CaZn2P2 (P-3m1), -1.5% biaxial strain in the (11-20) plane
functional: PBEsol
strain component in the direction normal to (11-20): 0.762 %

2H-Au, under biaxial strain of -0.5% in the (11-20) plane
functional: PBE
strain component in the direction normal to (11-20): 1.060 %